| Crystal | Space group | Case | Functional | Remark | Result |
|---|---|---|---|---|---|
| CrRu$_{6}$Pd$_{2}$ | No. 71 | - | MACE-MPA-0 (machine-learned potential) | - | polycrystalline transverse sound velocity 3.538 km s⁻¹; Θ$_{D}$ (elastic) 484.6 K |
| Nb$_{5}$W$_{3}$ | No. 123 | (110) slab, 6.8 Å film | HSE06 | - | N(E) within ~0.2 eV of E$_{F}$ 0.839 states/eV per atom |
| BaHfSe$_{3}$ | No. 63 | (010) slab, 10.7 Å film | PBEsol | - | specific surface energy 0.26 J/m² |
| TiTaNi$_{2}$Al$_{4}$ | No. 25 | - | HSE12 | - | atomic volume 14.2 Å3/atom |
| K4Au7Ge2 | R-3m | Si substituting for Ge, 1 in 4 | r²SCAN+SOC | - | N(E) within ~0.4 eV of E$_{F}$ 0.233 states/eV per atom |
| RhCo$_{5}$Ni | No. 160 | - | PET-OMat-S (machine-learned potential) | without LO-TO splitting | maximum zone-center phonon frequency (no LO-TO splitting) 271 cm^-1 |
| BaLaNO | Pca21 | - | SevenNet-0 (machine-learned potential) | doubtful: it relaxed to a cell whose proportions differ from the given one's by over 8% | E$_{f}$ -1.95 eV atom⁻¹ |
| CaNi2P4 | Fddd | (100) surface, 5.1 Å film | r²SCAN+rVV10 | - | N(E) within ~0.2 eV of E$_{F}$ 0.507 states/eV per atom |
| Co$_{2}$PtSi$_{2}$ | No. 127 | (100) slab, 16.5 Å film | HSE06 | doubtful: it includes the strain energy of another functional's geometry | specific surface energy 2.18 J/m² |
| NbWRuCo$_{5}$ | No. 25 | neutral Co vacancy ($\mathrm{V_{Co}}$) (site 2 of 5), 32-atom cell | PBEsol | - | N(E) within ~0.4 eV of E$_{F}$ 0.993 states/eV per atom |
| Zr$_{6}$MnSn$_{2}$ | No. 189 | neutral Zr vacancy ($\mathrm{V_{Zr}}$) (14-fold site), 27-atom cell, from the pure elements | PBEsol | - | defect formation enthalpy ΔH$_{f}$ 3.11 eV |
| Sc2InAlN4 | P4/mmm | (110) surface, 4.4 Å film | HSE06 | - | specific surface energy 1.03 J/m² |
| HfTaTi$_{2}$Se$_{8}$ | No. 8 | two-dimensional structure, 2 layers | r²SCAN+SOC | - | N(E) within ~0.2 eV of E$_{F}$ 0.390 states/eV per atom |
| rhombohedral BiFeO$_{3}$ | - | In substituting for Fe ($\mathrm{In_{Fe}}$), 1 in 8 | HSE06 | - | computed largest E$_{g}$ near the Fermi energy 3.498 eV; computed E$_{gap}$ (HOMO-LUMO) 3.498 eV; net spin magnetic moment per cell 5 Bohr magnetons; largest on-site spin moment 4.077 Bohr magnetons |
| AlPS$_{3}$Se | No. 1 | Co substituting for Al ($\mathrm{Co_{Al}}$), 1 in 6 | HSE06 | doubtful | computed largest E$_{g}$ near the Fermi energy 1.040 eV |
| Zr3NbTe8 | R-3m | - | rVV10 | without LO-TO splitting | maximum zone-center phonon frequency (no LO-TO splitting) 209 cm^-1 |
| VMo$_{4}$ | No. 12 | (100) slab, 12.6 Å film | HISS | doubtful: it includes the strain energy of another functional's geometry | specific surface energy 3.41 J/m² |
| Nb$_{4}$SbSe$_{8}$ | No. 216 | (001) slab, 5.3 Å film | vdW-DF2 | - | E$_{vac}$ − E$_{F}$ 5.14 eV |
| ordered Hf$_{0.5}$Ti$_{0.5}$PtSe$_{4}$ | - | Ga substituting for Pt ($\mathrm{Ga_{Pt}}$) (site 1 of 2) in a sheet, 1 in 4 | HSE06 | - | E$_{vac}$ − E$_{F}$ 5.93 eV |
| Ba2AuN | R3m | - | SevenNet-l3i5 (machine-learned potential) | - | E$_{f}$ -0.57 eV atom⁻¹ |
| PdGaO$_{2}$ | No. 166 | - | LDA | doubtful: it includes the strain energy of another functional's geometry | E$_{f}$ -1.55 eV atom⁻¹ |
| Co2WSi2 | I4/mmm | (100) surface, 3.5 Å film | r²SCAN+rVV10 | - | magnetization M 0.59 μB per atom |
| CsAgBr2Cl | I4/mmm | neutral Br-on-Ag antisite (4-fold site), 30-atom cell | r2SCAN | doubtful: the moment doesn't fit the electron count, so bands are partly filled on this k-mesh | net spin magnetic moment per cell 0.514 Bohr magnetons; largest on-site spin moment 0.067 Bohr magnetons |
| Sn2Te3 | Pnma | sheet, 1 layer | r²SCAN+rVV10 | - | E$_{f}$ -0.08 eV atom⁻¹ |
| Co$_{3}$Ni$_{2}$Ag | No. 187 | - | r2SCAN | - | compression modulus 184 GPa |
| Ba5AgZn4 | P4/mmm | - | r²SCAN+SOC | - | N(E) within ~0.2 eV of E$_{F}$ 0.860 states/eV per atom |
| Cu$_{7}$Al | No. 225 | neutral Cu vacancy ($\mathrm{V_{Cu}}$) (next to 12 Cu), 32-atom cell, Al-rich | MS-PBEl | doubtful: it includes the strain energy of another functional's geometry | defect formation enthalpy ΔH$_{f}$ 0.99 eV |
| Sc$_{4}$GeTe$_{4}$ | No. 12 | - | PBEsol | - | E$_{f}$ -1.17 eV atom⁻¹ |
| Mg$_{7}$In$_{2}$ | No. 162 | (0001) slab, 7.8 Å film | WC | - | N(E) within ~0.2 eV of E$_{F}$ 0.531 states/eV per atom |
| Rb$_{3}$TlLa$_{2}$In$_{2}$O$_{8}$ | No. 12 | - | PBEsol | - | E$_{f}$ -1.99 eV atom⁻¹ |
| Rb4KNaSb2 | P-6m2 | - | r2SCAN | - | a-axis lattice constant 5.975 Å; unit cell dimension c 11.47 Å |
| Ca$_{2}$YAg | No. 99 | (110) slab, 12.9 Å film | r2SCAN | - | E$_{vac}$ − E$_{F}$ 2.93 eV |